Calculated properties

B₃P₂N in Cmc2₁ by HSE06+D3 → net moment 0.00 μB/atom